Simulation summary

Calculations on the etch step *Ga + *NH + HCl(g) + H2O(g) → *Ga-Cl + *NH-H + H2O(g) (HCl splitting its H-Cl bond over Ga and NH, with H2O as the proton's relay) on OH- and H-covered (10-10) face of GaN (one OH on each topmost gallium, one H on each topmost nitrogen) (0.99 nm² slab model) with rev-vdW-DF2//r2SCAN+rVV10 (remark: not checked against measurements) yield a co-adsorption energy of both molecules before reaction (negative if bound) of -0.95 eV, a reaction energy (from the separated reactants to the separated products) of 0.96 eV, a reaction energy (from the separated reactants to the adsorbed products, before desorption) of 0.49 eV and a desorption energy of the gaseous product of 0.47 eV.